First-principles data

With PET-OMAD-S (machine-learned potential), we obtain for wurtzite carborundum a relative energy vs. the R3m polymorph of 4.34 meV/atom.